Calculated properties

At the HISS level, the (001) surface of Ti3SiC (space group Pnma) (11.8 Å film) shows a density of states N(E) averaged over approximately EF ± 0.2 eV of 0.486 states/eV per atom.
According to WC, a NiPd2(110) slab (space group Immm) (10.8-Å-thick slab) has a density of states N(E) averaged over approximately EF ± 0.2 eV of 1.643 states/eV per atom, a spin polarisation near the Fermi level of -79.94 % and a largest on-site spin moment of 0.977 Bohr magnetons.
At the r2SCAN level, a film, in (001) orientation, of Ni3Nb (≈14 Å thick, Nb → Sb substitution at the outermost Nb sites) shows a density of states N(E) averaged over approximately EF ± 0.2 eV of 0.620 states/eV per atom.
According to r2SCAN, Ni3Fe2Mn (space group Amm2) has a density of states N(E) averaged over approximately EF ± 0.2 eV of 0.674 states/eV per atom, a spin polarisation near the Fermi level of -49.45 % and a largest on-site spin moment of 3.338 Bohr magnetons.